Computed values

Within M11-L, a Mn_Cr center in Nb3Cr (space group Fm-3m, no. 225) (1-in-8 replacement) is found to have an average DOS within approximately ±0.4 eV of the Fermi level of 1.248 states/eV per atom. Sn2SiGe2 (space group C2/m, no. 12) was studied in vdW-DF-cx, where its average DOS within approximately ±0.2 eV of the Fermi level equals 0.505 states/eV per atom. Within optB88-vdW, SrMg2PtGe(1 0 0) surface (space group I4mm, no. 107) (film thickness 6.6 Å) is found to have a work function Φ of 3.48 eV. The (10-10) surface of Cs2BiF6 (space group P-3m1) (11.2 Å film) was studied in PET-MAD-S 1.6 (machine-learned potential), where its surface energy σ equals 0.20 J/m2. Within HSE06 hybrid DFT, a Va_O (q = 0) center (site 2 of 3) in Sr2CuB2O6 (space group P2_1/c, no. 14) (44-atom simulation cell) (remark: doubtful) is found to have a calculated widest band gap in the vicinity of the Fermi level of 1.596 eV. The (110) surface of AuAg6Zn2 (space group C2/m) (11.4 Å film) was studied in HSE06 hybrid DFT (remark: doubtful: it includes the strain energy of another functional's geometry), where its surface energy σ equals 0.93 J/m2. Within HSE06 hybrid DFT, 1T-titanium diselenide is found to have an average DOS within approximately ±0.4 eV of the Fermi level of 0.157 states/eV per atom. Within BEEF-vdW, Sc5BiSe4(1 0 0) surface (space group Immm, no. 71) (film thickness 7.8 Å) is found to have an average DOS within approximately ±0.2 eV of the Fermi level of 0.680 states/eV per atom. Within r2SCAN+rVV10, Zn2SeTe(1 1 0) surface (space group I-42d, no. 122) (film thickness 14.5 Å) is found to have a surface energy σ of 0.49 J/m2. A slab model of the (10-11) surface of Ta6Mo (approximately 8 Å thick, {653} in cubic notation, with vanadium replacing the outermost tantalum) was studied in HSE06 hybrid DFT, where its total magnetic moment per atom equals 0.24 μ_B/atom. Sr2Pt2SbAs3 (space group Amm2, no. 38) was studied in r2SCAN meta-GGA, where its formation energy per atom equals -0.90 eV/atom. Within r2SCAN meta-GGA, ZrTiAg (space group I4mm, no. 107) is found to have a formation energy per atom of -0.06 eV/atom.